According to r²SCAN, rhombohedral O3 Ti1 V1 [R-3] has a density of 4.74 g/cc, an E_hull (compound itself excluded from the hull) of -29 meV/atom and a cohesive energy of 6.56 eV per atom.

At the r2SCAN+rVV10 level, TlSe-type thallium indium sulfide [I4/mcm] shows a density of 6.29 g/cc, an E_hull (compound itself excluded from the hull) of 30 meV/atom and a cohesive energy of 3.47 eV per atom.

According to HSE, monoclinic Cl1 F8 P1 [C2/c] has a calculated energy gap of 5.70 eV.

At the r²SCAN level, W3Be4C5 [P-6m2] shows an atomic volume of 8.4 Å^3/atom.